formula & symmetry & system & method & remark & result & experiment \\
\hline
CaNi$_{3}$PdGa$_{6}$ & #38 & - & r²SCAN+rVV10 & doubtful: it includes the strain energy of another functional's geometry & formation energy from the elements -0.47 eV per atom & - \\
Ta$_{3}$W$_{3}$Mo & #160 & (11$\bar{2}$0) slab, slab thickness = 9.0 Å & HSE & doubtful: it includes the strain energy of another functional's geometry & surface energy σ 3.17 J/m2 & - \\
LaYIr2P2O2 & P4mm & S substituting for P (site 1 of 2), 1 in 8 & vdW-DF-cx & - & D(E) averaged from about 0.4 eV below to about 0.4 eV above E$_{F}$ 0.233 states/eV per atom & - \\
hcp Al & - & (10$\bar{1}$1) slab, slab thickness = 6.5 Å & HSE & doubtful: it includes the strain energy of another functional's geometry & surface energy σ 0.85 J/m2 & Al (Fm-3m): mean surface energy = 0.98 J/m² \\
KTlCl$_{2}$ & #166 & neutral point defect $\mathrm{V_{K}}$, calculated in a cell of 28 atoms & LDA & - & total magnetic moment per cell 0.982 Bohr magnetons; largest atomic spin magnetic moment 0.080 Bohr magnetons & - \\
ordered Cs$_{0.25}$Rb$_{0.25}$K$_{0.5}$Cl & #10 & - & r²SCAN & - & lattice parameter a 8.008 Å; unit-cell parameter b 4.613 Å; c-axis lattice parameter 8.076 Å & - \\
K3SeO4F & I4/mcm & H substituting for F, 1 in 4 & LDA & doubtful: it includes the strain energy of another functional's geometry & substitution energy 5.11 eV & - \\
LaZn$_{2}$Al$_{2}$ & #139 & point defect $\mathrm{Ge_{Al}}$, sublattice concentration 1/10 & PET-OMat-S (machine-learned potential) & - & substitution energy -0.02 eV & - \\
Y$_{6}$AlTe$_{2}$ & #189 & neutral point defect $\mathrm{Te_{Y}}$ (11-fold site), calculated in a cell of 27 atoms & HSE & - & D(E) averaged from about 0.4 eV below to about 0.4 eV above E$_{F}$ 0.753 states/eV per atom & - \\
ZrAsS & #71 & (100) slab, slab thickness = 3.6 Å & HSE & doubtful & calculated energy band gap 0.45 eV & - \\
CaAu$_{2}$O$_{4}$ & #88 & - & GGA-PBEsol & - & calculated width of the largest electronic gap close to E$_{F}$ 1.734 eV; calculated gap between the highest occupied and lowest unoccupied levels 1.734 eV & - \\
Cu2Si & P-62m & (10-10) surface, 4.0 Å film & GGA-PBEsol & doubtful & D(E) averaged from about 0.2 eV below to about 0.2 eV above E$_{F}$ 0.494 states/eV per atom & - \\
Ag2ZnGeS4 & Pmn21 & - & GGA-PBEsol & - & lowest Γ-point phonon frequency excluding acoustic modes (imaginary reported as negative) 33.67 1/cm & - \\
Ag$_{2}$CdSiSeTe$_{3}$ & #8 & neutral point defect $\mathrm{V_{Si}}$, 32-atom supercell, referenced to the pure elements & mBEEF & doubtful: it includes the strain energy of another functional's geometry & E$_{form}$ 2.77 eV & - \\
Mo$_{3}$VSeTe$_{7}$ & #156 & point defect $\mathrm{S_{Te}}$ (site 6 of 7), sublattice concentration 1/21 & r²SCAN+rVV10 & - & substitution energy -1.13 eV & - \\
La4BiAsSe2 & P2/m & neutral La vacancy (next to 1 As, 2 Bi and 3 Se), 32-atom cell & GGA-PBEsol & - & D(E) averaged from about 0.4 eV below to about 0.4 eV above E$_{F}$ 0.368 states/eV per atom & - \\
Sc$_{4}$IrZn$_{3}$ & #123 & neutral point defect $\mathrm{V_{Zn}}$ (site 1 of 3), calculated in a cell of 32 atoms & HSE & - & D(E) averaged from about 0.4 eV below to about 0.4 eV above E$_{F}$ 0.476 states/eV per atom & - \\
SrMg$_{2}$Ag$_{4}$ & #139 & (100) slab, slab thickness = 3.6 Å & BLYP & doubtful & D(E) averaged from about 0.2 eV below to about 0.2 eV above E$_{F}$ 0.513 states/eV per atom & - \\
VMoO$_{5}$ & #8 & point defect $\mathrm{N_{O}}$ (next to 1 Mo), sublattice concentration 1/20 & HSE & - & D(E) averaged from about 0.4 eV below to about 0.4 eV above E$_{F}$ 0.135 states/eV per atom & - \\
Zr$_{4}$GaSnN$_{2}$ & #187 & neutral point defect $\mathrm{V_{Sn}}$, 32-atom supercell, referenced to the pure elements & optB88-vdW & doubtful: it includes the strain energy of another functional's geometry & E$_{form}$ 1.70 eV & - \\
Ti2SnN & P63/mmc & - & GGA-PBEsol & - & volume per atom 14.1 Å³/atom & - \\
Rh2AgZn3 & Cmmm & - & PBEsol+DMFT & - & largest long-lived d-shell local moment in the paramagnetic state 0.000 Bohr magnetons; maximum instantaneous local moment of a d shell 1.028 Bohr magnetons; mass enhancement factor 1.066 & - \\
ordered Ta$_{0.5}$Nb$_{0.5}$AsSe & #15 & - & vdW-DF-cx & - & volume per atom 19.0 Å³/atom & - \\
FeSi4As3P & P1 & - & HSE & - & lattice parameter a 4.997 Å; unit-cell parameter b 5.682 Å; c-axis lattice parameter 6.231 Å; density ρ 4.543 g/cm^3; ⟨d$_{NN}$⟩ 2.284 Å; average distance between P and its 4 nearest neighbours 2.322 Å & - \\
Ta4W2Mo3 & P-3m1 & (10-10) surface, 3.9 Å film & SevenNet-l3i5 (machine-learned potential) & - & surface energy σ 2.91 J/m2 & - \\
Sr2MgZn & - & (110) film, about 14 Å thick (on the ordered crystal's own axes) & HSE & - & D(E) averaged from about 0.2 eV below to about 0.2 eV above E$_{F}$ 0.712 states/eV per atom & - \\
Ba$_{2}$N & #166 & (10$\bar{1}$1) slab, slab thickness = 6.7 Å & GGA-PBEsol & - & D(E) averaged from about 0.2 eV below to about 0.2 eV above E$_{F}$ 0.547 states/eV per atom & - \\
B2 PdIn & - & point defect $\mathrm{Rh_{In}}$, 12.5% Rh doping & HSE & - & D(E) averaged from about 0.4 eV below to about 0.4 eV above E$_{F}$ 0.300 states/eV per atom & - \\
Sc$_{10}$Sb$_{3}$Te$_{3}$ & #189 & point defect $\mathrm{Bi_{Sc}}$ (next to 3 Sb, 2 Sc and 3 Te), sublattice concentration 1/20 & mBEEF & doubtful: it includes the strain energy of another functional's geometry & substitution energy 1.87 eV & - \\
Ba$_{4}$NiPt$_{7}$P$_{12}$ & #2 & - & GGA-PBEsol & - & volume per atom 21.9 Å³/atom & - \\
Hf$_{3}$TaS$_{2}$Se$_{6}$ & #10 & - & rVV10 & - & formation energy from the elements -1.22 eV per atom & - \\
Pd$_{4}$NiPt$_{4}$ & #139 & - & r²SCAN & doubtful & volume per atom 14.7 Å³/atom & - \\